DFT results

- Cl/Si₀.₅Ge₀.₅(100)-(2×1) with two Cl per dimer, one on each atom, N atom (in FN; bonded to F, and to Si and Ge of the surface) of reacted NF3 (split into FN (on Ge and Si), F (on Si) and F (on Ge)), 0.82 nm⁻² coverage: r2SCAN ΔSCF on r2SCAN+rVV10 geometries (remark: not checked against measurements; one random arrangement of the alloy; other products may be lower) initial-state contribution to the N 1s core-level shift relative to N bonded to 3 F in gas-phase NF₃ -5.31 eV
- clean NiSi(010) (Pnma setting, b the shortest axis), N atom (bonded to C and Ta) of intact adsorbed Ta(NtBu)(NEt2)3, 0.44 nm⁻² coverage: r2SCAN ΔSCF on r2SCAN+rVV10 geometries (remark: not checked against measurements; the thin slab distorts; the surface is metastable, as it has a lower form) initial-state part of the N 1s shift (relative to N bonded to C and Ta in gaseous Ta(NtBu)(NEt2)3, after adding the adsorbate-free surface's work function) 1.91 eV